First-principles data

| compound | case | functional | remark | result |
|---|---|---|---|---|
| fragmentation of surface-bound Mo(NH)(PF₃) into surface-bound Mo(PF₃) and NH on the (001) face of beta-Mo₂N terminated by molybdenum and nitrogen | - | RPBE//rev-vdW-DF2 | this method puts whole depositions too far uphill | ΔE_rxn (species adsorbed separately) 0.24 eV |
| decomposition of adsorbed SiBrCH₃ to adsorbed CH₃ and adsorbed SiBr on the W(110) surface | - | optB88-vdW//rev-vdW-DF2 | not checked against measurements | ΔE_rxn (species adsorbed separately) -3.10 eV |
| Si₂₈B₆P₄O₇₅ glass (a borophosphosilicate with Si, B and P in the atomic proportions 14:3:2) | reaction P-O + HCl → P-Cl + H-O of one molecule with one P-O bond, on average for 3 bonds taken as representative | PBE0-D3(BJ) on r2SCAN+rVV10 geometries | the same calculation in r2SCAN+rVV10 missed its lab check on reaction energies; the glass is a bond-switching model | product-state energy with the free molecule plus empty glass as the zero of energy (negative = more stable) 0.61 eV |
| (010)-oriented β-Ga₂O₃ with a hydroxylated surface, 5.8 terminal and 5.8 bridge-bonded OH per nm² | reaction O-H* + GaMe2(OiPr) → O-GaMe(OiPr)* + CH4 (first ligand exchange), in-plane supercell area 1.37 nm² | RPBE//r2SCAN+rVV10 | not checked against measurements; other bonds change too | energy of the adsorbed products relative to the separated reactants, before desorption -0.83 eV |
| Ta(CH₃O)₄(NH₃)* decomposition to Ta(CH₃O)₃(NH₃)* and CH₃O* over the N-terminated (10-11) facet of epsilon-TaN | - | r2SCAN+rVV10//rev-vdW-DF2 | this method puts whole depositions too far uphill | ΔE_rxn (species adsorbed separately) -0.47 eV |
| the reaction Ru(acac)2(CO)2* → Ru(CH3C(O)CC(CH3)O)(acac)(CO)2* + H* on Al-terminated RuAl(100) | acac: acetylacetonate | optB88-vdW//rev-vdW-DF2 | this method puts whole depositions too far uphill; a bond is so stretched that an adsorbate may be little more than its pieces | ΔE_rxn (species adsorbed separately) -0.29 eV |
| elementary step CC(O)CCHO* + O* → CC(O)CCO* + OH* on Ir(100) | - | rev-vdW-DF2 | not checked against measurements | ΔE_rxn (species adsorbed separately) 0.12 eV |
| reaction Al(CH3CH(CH2)CH3)Cl* → AlCl* + CH3CH(CH2)CH3* on Al/Cu-terminated η2-CuAl(001) (axes b < c < a) | - | r2SCAN+rVV10//rev-vdW-DF2 | this method puts whole depositions too far uphill | ΔE_rxn (species adsorbed separately) 0.10 eV |
| the reaction Al(CH3)3* → Al(CH3)2* + CH3* on Al/Sc-terminated Al3Sc(111) precovered with 8.6 CH3 per nm² | 1.16 nm² cell | RPBE//rev-vdW-DF2 | this method puts whole depositions too far uphill | ΔE_rxn (species adsorbed separately) 2.00 eV |
| surface step Si₃H₈* + F* → SiH₃SiH₂SiH₂* + HF* on the Si/Ti-terminated (0001) face of Ti₅Si₃ | - | r2SCAN+rVV10//rev-vdW-DF2 | not checked against measurements; run without spin, with rev-vdW-DF2's change with spin added; the program warned about an electronic state; an adsorbate has partly split | ΔE_rxn (species adsorbed separately) 1.51 eV |
| SiI₂OH* → SiIOH* + I* on the Mo/Si-terminated (110) surface of tetragonal MoSi₂ | - | RPBE//rev-vdW-DF2 | not checked against measurements | ΔE_rxn (species adsorbed separately) 0.02 eV |
| the reaction CpH* → (Cp)* + H* on Al/Cu-terminated θ-CuAl2(101) | - | r2SCAN+rVV10//rev-vdW-DF2 | not checked against measurements | ΔE_rxn (species adsorbed separately) -0.47 eV |